| Crystal | System | Method | Remark | Binding energy (positive if bound) relative to interstitial F 4.2 Å into the amorphous Al2O3, Fermi level at the VBM of amorphous InGaZnO4 [eV] | Fluorine binding energy with respect to interstitial F 4.2 Å into amorphous Al2O3 (positive = bound), Fermi level in the middle of the amorphous InGaZnO4 band gap [eV] | Binding energy relative to interstitial F 4.2 Å into amorphous Al2O3, bound positive, Fermi level at the amorphous InGaZnO4 conduction band edge [eV] |
|---|---|---|---|---|---|---|
| oxygen-vacancy–fluorine complex near the interface of an amorphous Al2O3 film on amorphous InGaZnO4 | z = 5.1 Å into amorphous Al2O3, with z = 0 at interface 2 | HSE06 hybrid DFT | one site in one model; includes a wider rearrangement of the stack; a lower structure may be missing; not checked against measurements | 0.78 | 0.78 | 0.78 |